Simulation summary

DFT (PBE) gives baddeleyite-type NNbO a density of 6.26 g/cc, an E_compound − E_competing phases of -1 meV atom⁻¹ and a cohesion energy of 6.86 eV per atom.
r2SCAN+U gives BaPbV2O6 [Pmm2] a magnetization M of 0.00 Bohr magnetons per atom.
DFT (PBE) gives AgCs3Te [Cmc21] a density of 3.56 g/cc, an E_compound − E_competing phases of 82 meV atom⁻¹ and a cohesion energy of 1.96 eV per atom.
hybrid DFT (HSE06) predicts that BiKO4Pd2 [P4/mmm] has a volume of 14.6 Å^3/atom.
DFT (r2SCAN) gives CdNa2O2 [P21/c] a volume of 14.3 Å^3/atom.
r2SCAN+rVV10 predicts that Mn2OSe [P4/mmm] has a volume of 15.6 Å^3/atom.
hybrid DFT (HSE06) gives BrCsO4 [I41/amd] a calculated min. direct gap of 5.61 eV.
r2SCAN+U gives F6FeKMg [Ima2] a density of 2.79 g/cc and an E_compound − E_competing phases of 22 meV atom⁻¹.
DFT (r2SCAN) predicts that Zr4Bi3 [I-43d] has a volume of 24.6 Å^3/atom.
hybrid DFT (HSE06) gives RhIn3 [P42/mnm] a calculated bandgap energy of 0.00 eV.
DFT (PBE) gives B2Ba5O6Te2 [P-6m2] a calculated min. direct gap of 1.48 eV.
DFT (r2SCAN) gives BFe4 [P4/mbm] an enthalpy of formation of -0.05 eV per atom.